First-principles data

At the r2SCAN meta-GGA level, an O vacancy near the interface of HfSiO4 on Si(001) (0.4 Å into the amorphous HfSiO4 from interface 1, the upper (001) face of Si against HfSiO4) (remark: one site in one model; shallow levels aren't counted) shows a stable charge state throughout the Si band gap of 0.00 e.